r2SCAN+rVV10 gives C8H6AgNO2 in P21/c a m$_{e}$* along b of 3.7 mₑ, a m$_{e}$* (16° from [101]) of 5.7 mₑ and a m$_{e}$* (6° from [10−1]) of 14 mₑ.